Within r²SCAN, H interstitial defect in amorphous InGaZnO4 (charge -1, with H bonded to Zn at 1.64 Å, Ga at 1.68 Å, and 2.38 Å from the nearest O) (remark: a learned potential made the glass; this method's wavenumbers just missed their lab check) is found to have a top harmonic frequency among the H vibrations of 1794 cm⁻¹ and a QB(H) of -0.45 e.